CaNiZn (space group Imma) / r2SCAN / average DOS within approximately ±0.2 eV of the Fermi level 0.595 states/eV per atom / Drude ħω_p (rms average over x, y and z) 4.645 eV / direction-averaged ρλ 11.98 10⁻¹⁶ Ω m²
BaSrAg4 (space group Immm), lattice fixed to that of BaSrCu4 / r2SCAN / average DOS within approximately ±0.2 eV of the Fermi level 0.416 states/eV per atom
TiTaPdAl3 (space group Amm2) / vdW-DF3-opt1 / average DOS within approximately ±0.2 eV of the Fermi level 0.464 states/eV per atom
Ru3AgCu2 (space group P4/mmm) / r2SCAN+SOC / average DOS within approximately ±0.2 eV of the Fermi level 1.325 states/eV per atom
Cs2NaCaF6 (space group Fm-3m), 6 GPa / optB88-vdW / average DOS within approximately ±0.2 eV of the Fermi level 1.853 states/eV per atom
TiGaSi (space group Cmcm), -2.4% biaxial strain parallel to (001) / PBEsol / average DOS within approximately ±0.2 eV of the Fermi level 0.490 states/eV per atom / strain-induced change in total energy 13.18 meV/atom / direction-averaged in-plane stress σip (positive for tension) -6.431 GPa
SnSi7 (space group P3m1), uniaxial [1-100] strain of -2.4%, laterally clamped / vdW-DF3-opt1 / average DOS within approximately ±0.2 eV of the Fermi level 0.097 states/eV per atom
VAu3Cu2 (space group P4/mmm) / LDA (remark: not the ground state; doubtful) / average DOS within approximately ±0.2 eV of the Fermi level 0.643 states/eV per atom
Cu3Au2Sn (space group C2/m), -3% biaxial strain parallel to (010) / WC / average DOS within approximately ±0.2 eV of the Fermi level 0.315 states/eV per atom
Ta3Rh5 (space group Amm2) / PBEsol (remark: doubtful: the average over energy may be far from the value at the Fermi level itself, and can even change the other way) / average DOS within approximately ±0.2 eV of the Fermi level 0.809 states/eV per atom
Ag5InGe (space group P4/mmm) / LDA / average DOS within approximately ±0.2 eV of the Fermi level 0.354 states/eV per atom
rock-salt InN (space group Fm-3m), shear strain of +6.75% between the [110] and [001] directions / optB88-vdW / average DOS within approximately ±0.2 eV of the Fermi level 0.074 states/eV per atom / strain-induced change in total energy 21.73 meV/atom / shear stress component 7.953 GPa
RbCs5P2 (space group P3m1) / PBEsol / average DOS within approximately ±0.2 eV of the Fermi level 0.419 states/eV per atom / G_VRH 2.66 GPa / isotropic Young's modulus in the Voigt–Reuss–Hill (VRH) scheme 7.42 GPa / second-order elastic constant C11 15.19 GPa / second-order elastic constant C12 13.87 GPa / second-order elastic constant C13 4.75 GPa
In4BP2As3 (space group R3m) / PBEsol / average DOS within approximately ±0.2 eV of the Fermi level 0.045 states/eV per atom / G_VRH 28.15 GPa / isotropic Young's modulus in the Voigt–Reuss–Hill (VRH) scheme 73.95 GPa / second-order elastic constant C11 97.38 GPa / second-order elastic constant C12 49.92 GPa / second-order elastic constant C13 40.62 GPa
NbPd5Zn (space group P4/mmm) / LDA / average DOS within approximately ±0.2 eV of the Fermi level 0.203 states/eV per atom
Y2Pt2Te (space group P-6m2), lattice fixed to that of Y2Ni2Te / HSE06 / average DOS within approximately ±0.2 eV of the Fermi level 0.399 states/eV per atom